Relaxed structures from a DFT study of interstitial O near the interface of amorphous Al2O3 on bixbyite In2O3(001)

They can include metastable forms and reference structures, such as a clean host or a free molecule. Learned potentials proposed many of the starting structures, and made any amorphous part.

A periodic cell (Al44In48O139, charge +2), relaxed in r2SCAN:
231
Lattice="10.1571 0 0 0 10.1571 0 0 0 26.5713" pbc="T T T"
O 6.339 4.018 0.152
O 1.885 4.44 0.334
O 3.824 9.481 0.406
In 7.803 2.742 1.116
In 0.011 4.975 1.123
In 2.63 7.796 1.07
In 0.162 9.891 1.119
In 7.589 7.796 1.206
In 5.257 0.589 1.273
In 2.642 2.75 1.329
In 5.301 5.463 1.287
O 9.249 1.295 2.101
O 4.138 4.046 2.249
O 1.143 6.45 2.156
O 6.269 9.116 2.152
O 3.971 6.798 2.399
O 8.675 4.168 2.482
O 6.755 6.364 2.528
O 9.042 8.703 2.509
O 1.667 9.198 2.453
O 3.635 1.329 2.585
O 6.461 1.764 2.629
O 1.306 3.655 2.731
In 7.777 0.158 3.358
In 2.615 5.248 3.359
In 9.921 2.687 3.719
In 0.436 7.782 3.693
In 5.483 7.778 3.707
In 4.884 2.698 3.791
In 2.631 0.164 4.045
In 7.748 5.243 4.084
O 1.313 1.713 4.85
O 6.413 3.691 4.843
O 9.065 6.821 4.817
O 3.966 8.739 4.783
O 8.706 1.284 4.892
O 3.626 4.15 4.932
O 1.689 6.374 4.896
O 6.754 9.205 4.873
O 1.216 9.118 5.243
O 4.072 1.351 5.301
O 9.167 4.048 5.271
O 6.286 6.451 5.251
In 0.124 0.507 6.249
In 2.655 2.715 6.248
In 0.126 5.591 6.242
In 2.643 7.785 6.242
In 7.724 7.79 6.231
In 5.198 9.979 6.235
In 7.748 2.711 6.257
In 5.192 4.91 6.263
O 6.313 1.372 7.198
O 1.239 4.056 7.217
O 4.073 6.45 7.21
O 9.157 9.126 7.194
O 1.695 1.286 7.596
O 6.772 4.139 7.572
O 8.707 6.371 7.566
O 6.387 8.759 7.642
O 3.62 9.212 7.56
O 9.091 1.736 7.659
O 3.999 3.672 7.69
O 1.313 6.82 7.663
In 7.733 0.171 8.414
In 2.66 5.25 8.445
In 0.484 2.708 8.774
In 5.549 2.714 8.787
In 4.846 7.797 8.764
In 9.931 7.791 8.771
In 2.663 0.171 9.115
In 7.756 5.253 9.102
O 6.777 1.285 9.948
O 4.005 1.734 9.934
O 9.107 3.68 9.867
O 6.404 6.831 9.851
O 1.315 8.76 9.896
O 1.704 4.133 9.995
O 3.621 6.382 9.973
O 8.705 9.22 9.95
O 6.357 4.069 10.313
O 9.184 6.445 10.347
O 4.075 9.152 10.328
O 1.245 1.371 10.366
In 5.189 0.528 11.319
In 2.677 2.688 11.344
In 7.78 2.717 11.265
In 0.14 4.891 11.304
In 5.238 5.609 11.28
In 2.672 7.817 11.3
In 7.717 7.795 11.282
In 0.116 10 11.298
O 4.141 4.031 12.174
O 6.272 9.129 12.239
O 9.176 1.371 12.36
O 1.238 6.427 12.366
O 6.428 1.809 12.628
O 8.751 4.117 12.624
O 6.793 6.37 12.624
O 9.092 8.768 12.649
O 4.027 6.88 12.685
O 1.679 9.194 12.663
O 3.636 1.301 12.843
O 1.373 3.658 12.762
In 7.673 0.138 13.406
In 2.752 5.266 13.392
In 4.938 2.728 13.842
In 0.41 7.76 13.79
In 9.997 2.72 13.881
In 5.504 7.75 13.929
In 7.874 5.301 14.136
In 2.596 0.057 14.259
O 3.901 4.272 14.819
O 8.931 6.987 14.873
O 7.002 8.951 14.865
O 1.101 1.412 15.046
O 4.159 9.033 15.033
O 6.734 3.549 15.07
O 8.707 1.115 15.18
O 5.828 1.199 15.186
O 9.373 4.184 15.284
O 6.106 6.138 15.258
O 2.26 6.301 15.268
O 1.157 8.895 15.456
Al 7.271 1.977 15.765
Al 8.028 8.095 15.947
Al 4.791 0.132 16.109
Al -0.001 0.18 16.057
Al 6.01 4.7 16.238
O 3.395 1.212 16.301
Al 3.128 4.951 16.291
O 1.648 3.912 16.403
Al 1.769 7.346 16.635
Al 1.911 2.097 16.67
Al 0.084 4.792 16.664
O 9.191 9.054 16.905
O 4.636 4.039 17.135
O 0.211 6.517 17.142
O 7.086 7.612 17.327
O 7.455 4.86 17.351
O 0.623 1.086 17.476
O 7.304 2.032 17.529
O 5.604 9.845 17.584
O 3.027 6.198 17.664
O 1.59 8.438 18.074
O 9.729 3.92 18.217
Al 7.623 6.312 18.334
Al 9.945 8.143 18.324
O 2.372 2.708 18.42
Al 7.98 3.456 18.371
Al 4.124 3.008 18.477
Al 5.947 8.325 18.634
Al 6.559 0.791 18.703
Al 0.824 0.776 19.216
Al 1.026 3.583 19.242
O 5.031 1.713 19.347
O 6.225 6.58 19.321
Al 3.2 5.88 19.42
O 8.966 6.927 19.365
Al 2.652 8.753 19.441
O 4.382 8.398 19.549
O 7.034 9.409 19.528
O 9.878 9.557 19.549
O 2.471 0.324 19.709
O 6.913 3.898 19.685
O 4.102 4.277 19.652
O 7.786 1.489 20.024
O 1.658 5.021 20.011
O 0.305 2.235 20.152
Al 6.001 5.313 20.543
O 2.301 7.356 20.491
Al 8.419 9.873 20.583
Al 3.932 0.97 20.779
Al 6.527 2.548 20.904
O 4.329 6.095 20.966
Al 8.666 6.774 21.165
Al 3.804 4.117 21.446
Al 4.308 7.868 21.411
Al 9.256 2.309 21.541
O 3.128 2.421 21.582
O 7.382 5.69 21.648
Al 1.643 6.049 21.582
O 5.55 1.228 21.719
O 8.303 8.421 21.704
O 5.521 3.946 21.767
O 3.572 9.561 21.75
O 9.248 0.592 22
O 10.086 6.11 22.023
O 7.756 2.967 22.128
O 5.749 8.132 22.331
O 0.12 3.406 22.535
O 2.466 4.66 22.487
Al 1.806 2.848 22.813
O 1.52 0.991 23.059
Al 6.878 4.276 23.069
O 2.345 7.209 23.123
Al 7.205 8.514 23.11
O 3.752 7.153 23.209
Al 2.961 10.135 23.253
Al 0.011 0.131 23.428
Al 9.87 4.958 23.427
Al 5.749 1.226 23.463
O 7.008 10.142 23.923
O 5.973 5.606 23.986
O 0.115 8.616 24.023
O 6.081 2.819 24.147
O 4.17 0.856 24.18
O 8.297 4.796 24.159
O 7.89 7.537 24.387
O 1.638 3.182 24.597
O 0.8 5.82 24.6
O 2.514 9.321 24.715
O 9.484 1.105 24.803
Al 1.665 7.749 24.793
Al 4.585 6.249 24.899
O 4.008 4.536 25.213
Al 7.335 6 25.162
Al 2.217 4.833 25.256
Al 7.908 0.44 25.394
Al 9.336 7.878 25.438
Al 0.453 2.289 25.598
Al 5.185 3.223 25.607
O 2.985 6.752 25.666
Al 3.207 0.483 25.795
O 5.854 6.712 26.204
O 0.777 8.101 26.401
O 8.55 9.242 26.359
O 6.855 1.25 26.484
O 4.136 2.007 26.467
O 9.531 3.278 26.54
O 8.662 6.435 26.501
O 1.55 1.184 26.557

A periodic cell (Al44In48O139, charge +2), relaxed in r2SCAN:
231
Lattice="10.1571 0 0 0 10.1571 0 0 0 26.5713" pbc="T T T"
O 1.596 1.107 0.016
O 6.56 4.06 0.087
O 2.034 4.481 0.156
O 3.877 9.402 0.333
In 2.646 7.726 0.95
In 0.116 4.956 1.049
In 7.892 2.695 1.146
In 0.204 9.799 1.09
In 2.715 2.737 1.229
In 7.601 7.733 1.188
In 5.275 0.525 1.261
In 5.361 5.39 1.302
O 9.304 1.234 2.077
O 1.202 6.405 2.116
O 6.303 9.077 2.148
O 4.205 3.979 2.217
O 3.998 6.752 2.337
O 1.719 9.125 2.415
O 3.666 1.296 2.548
O 8.761 4.142 2.474
O 6.79 6.316 2.547
O 9.074 8.646 2.489
O 6.503 1.725 2.609
O 1.365 3.631 2.61
In 7.821 0.111 3.342
In 2.667 5.219 3.323
In 9.984 2.669 3.677
In 0.482 7.738 3.663
In 5.508 7.738 3.691
In 4.922 2.644 3.777
In 2.661 0.127 3.998
In 7.8 5.21 4.077
O 1.354 1.701 4.809
O 6.446 3.662 4.823
O 9.107 6.796 4.808
O 3.996 8.705 4.761
O 8.75 1.264 4.861
O 3.659 4.117 4.896
O 1.727 6.34 4.866
O 6.785 9.176 4.86
O 6.321 6.422 5.246
O 1.246 9.099 5.212
O 4.094 1.314 5.28
O 9.217 4.014 5.254
In 0.152 0.486 6.223
In 2.686 2.69 6.228
In 7.78 2.683 6.234
In 5.221 4.885 6.244
In 0.156 5.571 6.23
In 2.668 7.763 6.222
In 7.754 7.767 6.219
In 5.226 9.951 6.218
O 6.338 1.35 7.181
O 1.27 4.035 7.202
O 4.096 6.426 7.195
O 9.182 9.109 7.181
O 3.639 9.193 7.543
O 1.715 1.269 7.571
O 9.116 1.716 7.64
O 6.8 4.113 7.557
O 8.732 6.348 7.556
O 1.335 6.804 7.644
O 6.41 8.738 7.631
O 4.025 3.65 7.668
In 7.752 0.156 8.404
In 2.684 5.231 8.433
In 0.497 2.695 8.759
In 5.571 2.695 8.775
In 4.861 7.783 8.751
In 9.949 7.773 8.762
In 2.678 0.159 9.099
In 7.766 5.238 9.092
O 6.413 6.818 9.844
O 6.791 1.271 9.943
O 4.015 1.728 9.926
O 9.116 3.66 9.867
O 1.325 8.754 9.88
O 8.719 9.206 9.941
O 1.713 4.122 9.982
O 3.632 6.375 9.962
O 1.253 1.359 10.347
O 6.366 4.058 10.306
O 9.185 6.431 10.337
O 4.088 9.146 10.315
In 5.19 0.526 11.319
In 2.676 2.678 11.339
In 7.785 2.708 11.272
In 0.141 4.876 11.296
In 5.243 5.601 11.275
In 2.678 7.817 11.289
In 7.72 7.788 11.276
In 0.121 9.996 11.294
O 4.137 4.03 12.169
O 6.278 9.13 12.238
O 1.232 6.428 12.333
O 9.183 1.369 12.367
O 6.423 1.809 12.632
O 8.753 4.116 12.643
O 6.789 6.369 12.623
O 9.089 8.761 12.642
O 1.681 9.194 12.649
O 4.024 6.877 12.677
O 3.624 1.305 12.843
O 1.361 3.651 12.754
In 7.679 0.14 13.412
In 2.733 5.269 13.373
In 4.922 2.74 13.844
In 0.41 7.747 13.779
In 9.99 2.734 13.913
In 5.487 7.764 13.921
In 7.869 5.306 14.145
In 2.555 0.075 14.269
O 3.864 4.289 14.814
O 8.905 7.007 14.875
O 6.976 8.964 14.872
O 4.141 9.054 15.022
O 1.068 1.427 15.078
O 6.71 3.569 15.072
O 8.679 1.131 15.189
O 5.803 1.23 15.202
O 2.151 6.308 15.224
O 9.34 4.183 15.344
O 6.11 6.16 15.26
O 1.091 8.917 15.421
Al 7.253 2.002 15.783
Al 7.985 8.095 15.962
Al 4.753 0.16 16.105
Al 10.132 0.195 16.083
Al 6.006 4.726 16.245
O 3.342 1.207 16.294
Al 3.068 4.957 16.278
O 1.611 3.899 16.402
Al 1.693 7.351 16.618
Al 1.902 2.122 16.728
Al 0.063 4.786 16.733
O 9.12 9.082 16.919
O 4.617 4.101 17.131
O 0.133 6.535 17.158
O 7.021 7.611 17.345
O 7.447 4.87 17.378
O 0.604 1.122 17.519
O 7.306 2.073 17.548
O 2.883 6.168 17.624
O 5.57 9.918 17.59
O 1.466 8.555 17.955
Al 9.874 8.15 18.328
Al 8.002 3.479 18.421
O 9.773 3.983 18.35
Al 7.531 6.313 18.377
O 2.41 2.83 18.495
Al 4.142 3.218 18.573
Al 5.857 8.34 18.577
Al 6.511 0.835 18.712
O 4.146 8.06 19.006
Al 0.752 0.753 19.254
Al 2.575 8.767 19.295
O 5.01 1.843 19.39
Al 1.08 3.607 19.435
Al 3.478 6.312 19.356
O 6.149 6.596 19.39
O 8.875 6.938 19.384
O 6.852 9.418 19.588
O 9.775 9.551 19.579
O 2.451 0.311 19.714
O 6.914 3.932 19.716
O 4.234 4.596 19.655
O 7.714 1.472 20.021
O 0.27 2.204 20.195
O 2.045 7.314 20.151
O 1.833 4.793 20.521
Al 5.884 5.296 20.578
Al 8.29 9.874 20.609
Al 3.895 1.028 20.777
Al 6.457 2.562 20.898
O 4.176 6.249 21.219
Al 8.518 6.761 21.166
O 3.064 2.481 21.505
Al 3.607 4.289 21.479
Al 1.502 6.305 21.499
Al 9.258 2.295 21.602
O 5.513 1.21 21.73
O 7.247 5.692 21.723
O 8.107 8.396 21.719
O 3.626 9.499 21.742
O 5.407 3.947 21.771
O 9.155 0.566 22.031
O 9.956 6.092 21.958
O 7.731 2.972 22.094
Al 3.894 7.732 22.154
O 0.158 3.39 22.572
O 5.664 7.92 22.71
O 2.244 7.346 22.772
O 1.476 0.946 22.94
Al 1.849 2.805 22.871
O 2.691 4.523 23.023
Al 6.841 4.225 23.063
Al 2.905 10.12 23.212
Al 7.262 8.432 23.263
Al 10.147 0.082 23.412
Al 9.851 4.952 23.385
Al 5.722 1.166 23.468
O 4.687 7.814 23.847
O 0.009 8.565 23.97
O 6.982 10.069 23.975
O 4.124 0.82 24.144
O 6.101 2.742 24.142
O 5.976 5.428 24.142
O 8.307 4.686 24.152
O 0.792 5.809 24.52
O 7.896 7.354 24.46
Al 1.672 7.651 24.515
O 1.692 2.997 24.656
O 2.401 9.319 24.657
O 9.499 1.04 24.821
Al 2.334 4.759 24.938
Al 4.737 6.346 25.033
Al 7.408 5.766 25.316
Al 7.929 0.379 25.419
O 3.033 6.746 25.432
Al 9.388 7.762 25.44
O 4.17 4.551 25.472
Al 0.487 2.185 25.622
Al 5.334 3.165 25.658
Al 3.214 0.404 25.755
O 5.986 6.704 26.329
O 0.826 8.03 26.328
O 8.562 9.15 26.346
O 4.224 1.947 26.446
O 6.9 1.251 26.485
O 9.63 3.236 26.558
O 8.753 6.322 26.556

A periodic cell (Al44In48O139, charge +1, net moment 1 μB), relaxed in r2SCAN:
231
Lattice="10.1571 0 0 0 10.1571 0 0 0 26.5713" pbc="T T T"
O 6.72 4.156 0.046
O 8.908 6.309 0.01
O 3.904 6.615 0.003
O 3.923 9.454 0.363
In 0.291 4.97 0.976
In 0.242 9.823 1.043
In 2.683 7.819 1.139
In 2.812 2.844 1.154
In 8 2.761 1.184
In 5.305 5.556 1.232
In 7.683 7.747 1.193
In 5.278 0.556 1.326
O 9.356 1.259 2.058
O 6.374 9.123 2.144
O 4.295 4.049 2.177
O 1.268 6.446 2.153
O 1.727 9.223 2.446
O 8.872 4.194 2.48
O 6.821 6.347 2.515
O 9.139 8.681 2.465
O 3.687 1.38 2.556
O 6.559 1.777 2.581
O 1.455 3.68 2.566
O 4.045 6.83 2.625
In 7.882 0.155 3.337
In 2.723 5.268 3.373
In 10.066 2.739 3.671
In 0.519 7.777 3.688
In 5.577 7.792 3.746
In 4.97 2.724 3.76
In 2.708 0.21 4.031
In 7.849 5.257 4.049
O 8.808 1.325 4.841
O 1.402 1.77 4.828
O 6.5 3.715 4.813
O 9.137 6.849 4.808
O 4.049 8.807 4.806
O 3.712 4.162 4.909
O 1.752 6.388 4.907
O 6.847 9.235 4.866
O 1.286 9.158 5.216
O 4.152 1.395 5.284
O 9.267 4.069 5.254
O 6.39 6.465 5.263
In 0.191 0.542 6.229
In 7.826 2.737 6.227
In 0.19 5.622 6.25
In 2.709 7.822 6.237
In 7.8 7.817 6.237
In 5.264 10.016 6.234
In 2.737 2.744 6.253
In 5.273 4.939 6.255
O 6.385 1.407 7.177
O 1.311 4.085 7.217
O 4.137 6.479 7.197
O 9.226 9.16 7.183
O 1.753 1.319 7.581
O 9.155 1.768 7.635
O 6.844 4.158 7.558
O 8.77 6.394 7.565
O 6.444 8.792 7.633
O 3.673 9.251 7.564
O 4.069 3.709 7.68
O 1.375 6.859 7.664
In 7.792 0.205 8.41
In 2.717 5.283 8.448
In 0.53 2.742 8.772
In 5.607 2.737 8.782
In 4.892 7.836 8.764
In 9.98 7.819 8.778
In 2.699 0.203 9.119
In 7.797 5.281 9.103
O 6.441 6.857 9.833
O 6.819 1.316 9.939
O 4.037 1.776 9.933
O 9.141 3.697 9.873
O 1.351 8.799 9.895
O 8.746 9.246 9.943
O 1.739 4.165 9.996
O 3.662 6.421 9.971
O 6.388 4.098 10.31
O 9.216 6.469 10.339
O 4.104 9.187 10.328
O 1.266 1.399 10.36
In 5.212 0.567 11.321
In 7.809 2.745 11.282
In 0.161 4.913 11.312
In 5.269 5.642 11.283
In 7.744 7.822 11.282
In 2.693 7.857 11.304
In 0.134 10.029 11.315
In 2.69 2.715 11.354
O 4.147 4.074 12.186
O 6.294 9.164 12.222
O 1.25 6.464 12.336
O 9.196 1.404 12.382
O 6.435 1.844 12.621
O 8.777 4.152 12.649
O 6.815 6.395 12.603
O 4.034 6.912 12.684
O 9.102 8.795 12.654
O 1.681 9.218 12.668
O 1.387 3.687 12.787
O 3.619 1.346 12.851
In 7.683 0.161 13.422
In 2.75 5.317 13.395
In 4.931 2.785 13.824
In 0.398 7.751 13.806
In 9.995 2.764 13.927
In 5.508 7.794 13.915
In 7.878 5.34 14.158
In 2.537 0.107 14.278
O 3.959 4.412 14.851
O 8.918 7.003 14.899
O 6.956 9.007 14.874
O 6.704 3.607 15.034
O 4.135 9.088 14.996
O 1.042 1.439 15.101
O 8.661 1.145 15.201
O 5.779 1.301 15.177
O 2.057 6.301 15.234
O 6.139 6.221 15.253
O 9.331 4.174 15.369
O 1.087 8.929 15.448
Al 7.24 2.044 15.765
Al 7.939 8.077 15.932
Al 4.749 0.208 16.052
Al 10.095 0.181 16.098
Al 5.903 4.752 16.153
O 3.32 1.218 16.289
Al 3.055 4.989 16.293
O 1.618 3.912 16.441
Al 1.673 7.372 16.647
Al 1.872 2.109 16.747
Al 0.054 4.799 16.742
O 9.079 9.055 16.915
O 4.592 4.094 17.158
O 7.369 4.889 17.33
O 0.147 6.519 17.256
O 6.969 7.65 17.349
O 0.571 1.091 17.539
O 7.289 2.101 17.536
O 5.59 9.995 17.525
O 3.009 6.271 17.566
O 1.379 8.571 17.995
O 9.721 3.957 18.336
Al 9.785 8.084 18.324
Al 7.939 3.537 18.376
Al 7.354 6.3 18.356
O 2.376 2.767 18.505
Al 5.801 8.443 18.473
Al 4.094 3.204 18.573
Al 6.513 0.865 18.683
O 4.127 8.219 18.962
O 5.864 6.493 19.245
Al 0.685 0.657 19.264
Al 3.738 6.406 19.278
Al 2.507 8.708 19.313
O 4.987 1.835 19.39
Al 1.009 3.53 19.407
O 8.67 6.912 19.412
O 6.776 9.426 19.568
O 9.678 9.469 19.624
O 6.844 3.95 19.691
O 4.13 4.567 19.692
O 2.377 0.233 19.796
O 7.681 1.456 20.023
O 2.116 7.169 20.066
O 0.217 2.126 20.183
O 1.714 4.653 20.552
Al 5.799 5.273 20.609
Al 8.172 9.822 20.646
Al 3.885 0.947 20.753
Al 6.399 2.549 20.851
O 4.301 6.318 21.216
Al 8.383 6.759 21.212
Al 3.508 4.165 21.416
Al 1.453 6.224 21.406
Al 9.165 2.248 21.539
O 3.025 2.368 21.491
O 5.511 1.162 21.7
O 5.325 3.884 21.771
O 7.083 5.73 21.794
O 7.824 8.364 21.784
O 3.722 9.43 21.787
O 9.873 6.075 21.896
O 9.056 0.528 22.032
O 7.685 3.017 22.007
Al 3.932 7.667 22.26
O 0.053 3.32 22.568
O 2.202 7.339 22.644
Al 1.759 2.734 22.801
O 1.436 0.854 22.923
O 2.595 4.454 22.911
Al 6.735 4.13 23.058
Al 2.903 10.098 23.192
Al 9.729 4.919 23.324
Al 10.08 0.051 23.379
Al 5.703 1.091 23.43
Al 6.99 8.256 23.373
O 5.246 7.747 23.55
O 0.055 8.555 23.94
O 6.89 9.969 24.021
O 4.091 0.862 24.12
O 6.265 2.605 24.095
O 8.15 4.671 24.116
O 5.489 5.137 24.332
O 0.683 5.76 24.441
O 7.96 7.24 24.415
Al 1.648 7.611 24.409
O 1.693 2.935 24.573
O 2.6 9.162 24.609
O 3.085 6.438 24.677
O 9.471 1.034 24.786
Al 2.313 4.72 24.756
Al 4.848 6.748 25.049
O 4.543 4.265 25.112
Al 7.903 0.388 25.386
Al 9.433 7.726 25.394
Al 7.55 5.649 25.503
Al 0.498 2.172 25.579
Al 3.25 0.386 25.735
Al 5.684 2.906 25.729
O 6.3 6.784 26.244
O 0.934 7.963 26.251
O 8.596 9.16 26.304
O 6.891 1.405 26.402
O 1.623 1.065 26.502
O 4.303 1.948 26.451
O 9.668 3.239 26.523
O 2.12 4.469 26.559

A periodic cell (Al44In48O139, charge +2), relaxed in r2SCAN:
231
Lattice="10.1571 0 0 0 10.1571 0 0 0 26.5713" pbc="T T T"
O 6.75 4.145 0.046
O 2.134 4.47 0.004
O 8.88 6.313 0.016
O 3.911 9.437 0.363
In 0.281 4.954 1
In 2.631 7.855 1.132
In 0.209 9.844 1.074
In 8.001 2.749 1.207
In 2.792 2.815 1.166
In 5.33 5.492 1.215
In 7.689 7.739 1.234
In 5.265 0.547 1.336
O 9.34 1.264 2.078
O 1.26 6.457 2.139
O 6.364 9.114 2.138
O 4.285 4.035 2.162
O 4.054 6.817 2.419
O 8.867 4.198 2.485
O 6.808 6.323 2.513
O 9.131 8.685 2.483
O 1.701 9.236 2.45
O 3.676 1.372 2.557
O 6.545 1.771 2.582
O 1.443 3.682 2.562
In 7.864 0.158 3.365
In 2.721 5.269 3.35
In 10.061 2.745 3.698
In 0.511 7.779 3.709
In 5.557 7.775 3.717
In 4.963 2.714 3.774
In 2.698 0.208 4.045
In 7.842 5.249 4.067
O 8.803 1.325 4.849
O 1.399 1.771 4.829
O 6.496 3.706 4.812
O 9.13 6.843 4.807
O 4.031 8.771 4.761
O 3.709 4.164 4.886
O 1.761 6.387 4.884
O 6.825 9.219 4.856
O 6.369 6.462 5.24
O 1.284 9.156 5.22
O 4.144 1.379 5.279
O 9.262 4.068 5.261
In 0.188 0.54 6.245
In 7.821 2.735 6.245
In 2.708 7.815 6.242
In 7.788 7.809 6.241
In 5.261 10.005 6.234
In 2.733 2.744 6.258
In 5.269 4.936 6.261
In 0.189 5.619 6.258
O 6.379 1.401 7.172
O 1.312 4.083 7.214
O 4.134 6.476 7.194
O 9.216 9.155 7.174
O 3.672 9.249 7.547
O 1.754 1.317 7.579
O 9.155 1.766 7.64
O 6.841 4.162 7.556
O 8.764 6.391 7.559
O 6.439 8.786 7.626
O 4.069 3.706 7.668
O 1.37 6.855 7.653
In 7.787 0.202 8.413
In 2.718 5.28 8.454
In 0.531 2.741 8.781
In 5.606 2.737 8.788
In 4.893 7.832 8.768
In 9.979 7.82 8.778
In 2.703 0.205 9.12
In 7.799 5.282 9.11
O 6.446 6.859 9.83
O 6.821 1.319 9.934
O 4.037 1.78 9.932
O 9.144 3.702 9.872
O 1.355 8.799 9.887
O 8.749 9.246 9.937
O 1.742 4.165 9.998
O 3.665 6.42 9.969
O 6.388 4.099 10.309
O 9.224 6.471 10.335
O 4.108 9.189 10.318
O 1.273 1.402 10.359
In 5.216 0.568 11.32
In 7.817 2.749 11.283
In 0.17 4.92 11.319
In 5.276 5.645 11.288
In 7.748 7.824 11.283
In 2.696 7.859 11.304
In 0.137 10.033 11.311
In 2.695 2.719 11.362
O 4.152 4.079 12.199
O 6.299 9.166 12.218
O 1.261 6.468 12.342
O 9.205 1.41 12.378
O 6.442 1.844 12.614
O 8.79 4.155 12.649
O 6.825 6.394 12.6
O 9.106 8.802 12.647
O 4.042 6.92 12.682
O 1.686 9.225 12.662
O 1.404 3.696 12.799
O 3.629 1.352 12.851
In 7.689 0.169 13.419
In 2.767 5.326 13.409
In 4.947 2.79 13.818
In 0.4 7.763 13.798
In 10.005 2.766 13.927
In 5.517 7.804 13.91
In 7.896 5.344 14.159
In 2.545 0.11 14.274
O 4.031 4.463 14.873
O 8.934 7.008 14.896
O 6.963 9.019 14.871
O 6.716 3.618 15.018
O 4.143 9.101 14.996
O 1.054 1.438 15.099
O 8.672 1.153 15.197
O 5.792 1.317 15.177
O 2.08 6.298 15.246
O 6.176 6.253 15.257
O 9.34 4.17 15.377
O 1.099 8.927 15.45
Al 7.256 2.061 15.761
Al 7.935 8.073 15.922
Al 4.758 0.226 16.046
Al 10.1 0.183 16.091
Al 5.87 4.761 16.108
O 3.334 1.237 16.298
Al 3.069 5 16.307
O 1.637 3.916 16.436
Al 1.679 7.381 16.641
Al 1.878 2.114 16.744
Al 0.07 4.803 16.741
O 9.082 9.055 16.907
O 4.597 4.106 17.173
O 7.358 4.893 17.317
O 0.158 6.523 17.255
O 6.967 7.665 17.351
O 0.578 1.094 17.533
O 7.308 2.108 17.536
O 5.594 10.015 17.523
O 3.015 6.278 17.586
O 1.385 8.568 18.001
O 9.735 3.972 18.346
Al 7.34 6.302 18.339
Al 9.786 8.085 18.31
Al 7.947 3.558 18.36
O 2.378 2.779 18.517
Al 5.806 8.469 18.459
Al 4.098 3.207 18.574
Al 6.529 0.876 18.674
O 4.144 8.228 18.976
O 5.855 6.479 19.245
Al 0.694 0.66 19.252
Al 3.779 6.407 19.274
Al 2.519 8.716 19.305
O 5 1.844 19.397
Al 1.02 3.542 19.423
O 8.663 6.907 19.401
O 6.782 9.435 19.564
O 9.687 9.47 19.618
O 6.863 3.946 19.697
O 4.134 4.558 19.707
O 2.388 0.241 19.787
O 7.696 1.454 20.032
O 2.149 7.201 20.117
O 0.231 2.127 20.184
O 1.724 4.655 20.603
Al 5.811 5.254 20.603
Al 8.183 9.823 20.629
Al 3.883 0.957 20.739
Al 6.404 2.539 20.846
O 4.316 6.298 21.229
Al 8.383 6.751 21.19
Al 3.519 4.17 21.438
Al 1.451 6.242 21.413
Al 9.163 2.238 21.517
O 3.026 2.365 21.503
O 5.505 1.152 21.699
O 5.339 3.874 21.778
O 7.092 5.722 21.8
O 7.837 8.358 21.772
O 3.7 9.426 21.785
O 9.875 6.089 21.905
O 9.053 0.522 22.029
O 7.69 3 22.016
Al 3.916 7.675 22.206
O 0.061 3.314 22.561
O 2.241 7.263 22.724
Al 1.762 2.717 22.803
O 1.427 0.842 22.934
Al 6.75 4.121 23.046
O 2.656 4.415 22.983
Al 2.899 10.095 23.193
Al 9.731 4.906 23.308
Al 6.999 8.276 23.339
Al 10.064 0.049 23.375
Al 5.693 1.097 23.424
O 5.243 7.763 23.505
O 0.009 8.542 23.936
O 6.88 9.971 24.017
O 4.087 0.847 24.129
O 6.248 2.61 24.099
O 8.16 4.674 24.118
O 5.518 5.134 24.332
O 0.707 5.726 24.432
Al 1.59 7.637 24.416
O 7.884 7.252 24.456
O 1.663 2.899 24.588
O 2.578 9.155 24.611
O 9.453 1.015 24.795
Al 2.25 4.647 24.777
O 3.078 6.443 24.89
Al 4.985 6.767 24.961
O 4.588 4.317 25.189
Al 7.881 0.385 25.39
Al 9.382 7.743 25.412
Al 7.546 5.618 25.518
Al 0.47 2.143 25.592
Al 3.24 0.38 25.737
Al 5.695 2.885 25.742
O 3.691 6.709 26.222
O 0.906 7.944 26.23
O 6.223 6.745 26.287
O 8.57 9.163 26.325
O 6.878 1.408 26.406
O 1.608 1.049 26.517
O 4.293 1.941 26.453
O 9.666 3.232 26.535
